First-principles data

KPtO3 in Pn-3 by r²SCAN → highest magnetic moment on any atom 0.33 Bohr magnetons, magnetization 0.16 T, absolute DOS spin polarization at E_F 85 %, lowest energy among non-FM spin configurations, referenced to FM 5 meV per magnetic atom
La6GeTe7 in R3 by HSE → calculated band gap 0.9 eV